DFT results

Formula & System & Functional & Remark & Result \\
\hline
Si₃N₄/Si(001) interface & N atom (bonded to 3 Si at 1.76 to 1.82 Å; 3.6 Å from the defect's centre; 0.3 Å into the amorphous Si3N4 from the interface) at an N vacancy with added H (charge 0; 0.3 Å into the amorphous Si3N4 from the interface) in a stack & r2SCAN ΔSCF on HSE06 geometries & atoms' shifts narrowly missed their lab check; one small model of the interface; atoms move off their sites & N 1s BE shift vs. the same atom without the defect 0.01 eV \\
zircon-type hafnium silicate & point defect Cu(Hf), net spin 3 μB at charge 0 and 2 μB at charge -1 & HSE06 & the same atoms are lower as another defect; the spin is unsure; such values missed their lab check & PL FWHM (0 K, electron capture, initial charge 0) 0.61 eV \\